According to LAK, PtPdSi (space group F-43m) has a ΔEf of -0.66 eV per atom.
At the rSCAN level, orthorhombic HgSnBiAs (space group I2_12_12_1) (remark: doubtful: it includes the strain energy of another functional's geometry) shows an excess enthalpy over a mechanical mixture of I-42d HgSnAs2 and I-42d HgSnBi2 of 34.26 meV per atom.
According to MS-PBEl, tetragonal AgBPbO4 (space group I-4) has a V/N of 14.5 Å³ per atom.
According to DFT (r2SCAN), LaGeN2F (space group Cmcm) (-2.4% uniaxial strain along [100]) has a V/N of 15.7 Å³ per atom.
According to DFT (r2SCAN), tetragonal Ti2Ge (space group P4/nmm) has a lowest optical-branch frequency at the BZ center (negative for an imaginary mode) of 123.2 cm-1.
According to DFT (r2SCAN), orthorhombic Mg2CdZnSe2S2 (space group Amm2) has a ΔEf of -1.19 eV per atom.
According to RPA@r²SCAN, hexagonal TiN (titanium nitride) (space group P6_3/mmc) (starting from the wurtzite structure) has an energy relative to the rock-salt phase of 181.3 meV per atom.
According to DFT-PBEsol, tetragonal SnSi5 (space group I-4m2) (under 1.5 GPa) (remark: without LO-TO splitting) has a maximum zone-center phonon frequency (no LO-TO splitting) of 486 cm-1.
According to DFT (r2SCAN), rhombohedral LaAsO3 (space group R3m) has a V/N of 20.2 Å³ per atom.
According to DFT-PBEsol, monoclinic BaAl2O4 (barium aluminate) (space group C2) ([001] axis strained uniaxially by -1.2%) has an energy difference ΔE with respect to the unstrained lattice of 0.765 meV per atom and a uniaxial stress (tension positive) of -1.441 GPa.
According to DFT-PBEsol, monoclinic Sc2Pt2Zn (space group C2/m) has a computed VBM–CBM gap of 0.00 eV.
At the DFT-PBEsol level, tetragonal Zn3SnSe4 (space group I-42m) shows an electron effective mass m* of 0.36 mₑ.
At the hybrid DFT (HSE06) level, monoclinic Cu2HgGeTe2SSe (space group Cm) ([001] axis strained uniaxially by +1.2%) shows an energy difference ΔE with respect to the unstrained lattice of 0.756 meV per atom and a uniaxial stress (tension positive) of 0.810 GPa.
At the DFT-PBEsol level, hexagonal La3CuSnSe7 (space group P6_3) ([11-20] axis strained uniaxially by -4.5%) shows an energy difference ΔE with respect to the unstrained lattice of 11.54 meV per atom and a uniaxial stress (tension positive) of -2.911 GPa.
At the DFT-PBEsol level, Cd4HgTe5 (space group R3m) shows an elastic stiffness constant C33 of 67.73 GPa, an elastic stiffness constant C44 of 12.22 GPa, a Poisson's ratio (Hill) of 0.347, a polycrystalline longitudinal sound velocity of 3.106 km/s, an aggregate shear-wave velocity VS of 1.503 km/s and an elastic-constant Debye temperature TD of 154.9 K.
According to DFT (LDA), rhombohedral MgCN2 (magnesium cyanamide) (space group R-3m) (under 4 GPa) has an electron effective mass m* of 0.89 mₑ.